Simulation summary

When Bi1 Rh1 Te1 (space group P2$_{1}$3) is calculated with HSE06, the computed least direct gap is 0.63 eV and the computed band gap with spin-orbit coupling is 0.29 eV.